DFT results

formula	symmetry	case	functional	remark	result
aluminum nitride	-	Y on the Al site, total spin moment of 1 μB in the +1 charge state and 0 μB in the 0 charge state	r2SCAN	one charge would lose its carrier to a band	mass-weighted displacement ΔQ between the charge states (+1/0) 1.53 amu^½ Å; largest displacement of an atom between the charge states (+1/0) 0.14 Å
diamond cubic Si	Fd-3m	interstitial Si, net spin 0 μB at charge 0 and 1 μB at charge -1	HISS	-	mass-weighted displacement ΔQ between the charge states (0/-1) 1.00 amu^½ Å; largest displacement of an atom between the charge states (0/-1) 0.07 Å
alpha-quartz SiO2	P3221	C on O's site next to F on O's site, net spin 0 μB at charge +1 and 1 μB at charge 0	HISS	-	mass-weighted displacement ΔQ between the charge states (+1/0) 2.27 amu^½ Å; largest displacement of an atom between the charge states (+1/0) 0.21 Å
θ-aluminium oxide	-	Hf on the Al site, at the Al site with 6 O neighbors (average distance 1.93 Å), spin moment 1 μB in the 0 charge state and 0 μB in the -1 charge state	HSE06	-	mass-weighted displacement ΔQ between the charge states (0/-1) 2.65 amu^½ Å; largest displacement of an atom between the charge states (0/-1) 0.29 Å